Simulation summary

## LaBS₃ (C2/m, #12)
r²SCAN+D3(BJ)-ATM+SOC results
volume: 19 Å3/atom

## Sr₃Mn₂O₈ (R3̄m, #166)
r²SCAN+rVV10 results
volume: 13 Å3/atom

## Ca₄YScSe₆ (C2/m, #12)
WC results
DOS within ~0.4 eV of E_F: 0.388 states/eV per atom

## LaRu2GeP (I4mm), -1% biaxial strain in the (001) plane
vdW-DF-C09 results
DOS within ~0.2 eV of E_F: 0.471 states/eV per atom
E_strain: 3.463 meV per atom
average in-plane stress (tensile positive): -3.016 GPa

## Ba₂Cu₂CoO₂S₂ (I4/mmm, #139)
EV93 results
magnetization M: 0.2 μ_B/atom

## MgRh2Al (P4/mmm)
HISS results
DOS within ~0.2 eV of E_F: 0.212 states/eV per atom
average v_F: 10.04 10⁵ m/s
G_Hill: 102.5 GPa
VRH Young's modulus: 256.0 GPa
elastic stiffness c11: 325.4 GPa
elastic stiffness c12: 103.1 GPa

## MgZn₅S₂Te₄ (P3m1, #156)
r²SCANh results
computed band-gap energy: 1.5 eV

## GaB₄As₄Sb (I4̄, #82)
DFT (r2SCAN) results
total (electronic + ionic) dielectric constant: 11

## Ca3HgF8 (Pm-3m)
mBEEF results
volume: 14 Å3/atom

## CdTiTeO₆ (P312, #149)
DFT (PBEsol) results
remark: doubtful
hole conductivity effective mass (directional harmonic mean): 1.940 m_0

## SrInFeF6 (P3m1)
r²SCAN+rVV10 results
volume: 14 Å3/atom

## MgCrO₄ (magnesium chromate(VI)) (P2₁/c, #14)
DFT (PBEsol) results
remark: doubtful
hole conductivity effective mass (directional harmonic mean): 3.030 m_0

## KVBr₆ (C2/m, #12)
vdW-DF-cx results
remark: doubtful: the gap is so narrow that the bands may be inverted
hole conductivity effective mass (directional harmonic mean): 0.660 m_0

## ScCu2GaO4 (P-3m1)
DFT (PBEsol) results
volume: 12 Å3/atom

## ordered In₀.₅Al₁.₅NAs (Cm, #8)
DFT (PBEsol) results
minimum optical phonon frequency ω_min at the Γ point (imaginary modes negative): 31.32 cm⁻¹

## V₅Fe₃ (Cmmm, #65)
DFT (PBEsol) results
magnetization M: 0.0 μ_B/atom